First-principles data

DFT (r2SCAN) gives La3LuO6 (P3m1) a volume of 15.5 Å³ per atom.
DFT (r2SCAN) gives ScGa2AlN4 (P-4m2) (under biaxial strain of -1% in the (110) plane) a volume of 11.8 Å³ per atom.
optB88-vdW gives GaAlNP (P3m1) (uniaxial strain ∥ [11-20]: -2.25%) a volume of 15.5 Å³ per atom.
vdW-DF3-opt2 predicts that CuSnBi (P63mc) has a volume of 24.5 Å³ per atom.
GAM predicts that YCu4Zn2 (I4/mmm) has a volume of 15.7 Å³ per atom.
DFT-PBEsol gives RbNa2TaSe4 (I-42m) (pressurized to 2 GPa) a volume of 28.3 Å³ per atom.
hybrid DFT (HSE06) gives Ag4Zn (Immm) a volume of 17.1 Å³ per atom.
HISS+SOC predicts that Ba2SrNSb (P4/mmm) has a volume of 31.4 Å³ per atom.
DFT-PBEsol predicts that Cd2Pb2BiAs3 (C2) has a volume of 31.4 Å³ per atom.
hybrid DFT (HSE06) gives CdHgTe2 (I-42d) a volume of 35.4 Å³ per atom.
DFT (r2SCAN) predicts that BaSrAg2P2 (P-3m1) has a volume of 24.7 Å³ per atom.
PET-MAD-S 1.6 (machine-learned potential) predicts that Sc2MgSe4 spinel has a volume of 24.9 Å³ per atom.
r²SCAN+D3(BJ) gives SnMo3S2Se6 (P3m1) a volume of 21.0 Å³ per atom.
optB88-vdW predicts that CdN6 (C2) has a volume of 13.7 Å³ per atom.
DFT-PBEsol gives Mg4CuAg (P4/mmm) a volume of 18.2 Å³ per atom.
DFT-PBEsol gives Ag3Al5 (Fmm2) a volume of 16.2 Å³ per atom.
hybrid DFT (HSE06) predicts that NbVF6 (I4/mmm) (under biaxial strain of +3% in the (001) plane) has a volume of 17.5 Å³ per atom.
hybrid DFT (HSE06) predicts that TiMoGe2Si2 (F222) has a volume of 14.4 Å³ per atom.
optB88-vdW predicts that IrN2 (Pnnm) has a volume of 9.3 Å³ per atom.
BEEF-vdW predicts that AgCu2AlS4 (I-42m) has a volume of 20.1 Å³ per atom.
DFT-PBEsol gives hafnium titanate (HfTiO4) (Pmc2_1) a volume of 18.3 Å³ per atom.
DFT-PBEsol predicts that AsNO (Cc) has a volume of 15.2 Å³ per atom.
DFT-PBEsol gives SrAu2In5 (C2/m) a volume of 24.3 Å³ per atom.
DFT (r2SCAN) predicts that In3Al2PSb4 (R3m) (under biaxial strain of +1% in the (0001) plane) has a volume of 31.3 Å³ per atom.